Calculated properties

* A-type lanthanum sesquioxide, Zr-vacancy pair (Zr_La–V_O), charge 0, spin 1/2, on the O site with 4 La at a mean 2.39 Å, about Cs symmetry, nucleus: La with 6 O at 2.34 to 2.78 Å, 3.76 Å from the atom with the most spin: HSE06 hybrid DFT (remark: hardly checked against measurements for such a metal; this charge is never the stable one; the orbital term is left out, and may be large; the isotropic part lacks core polarization) isotropic ¹³⁹La hyperfine coupling a 94.8 MHz, axial ¹³⁹La hyperfine coupling b (A∥ = a + 2b) 12.3 MHz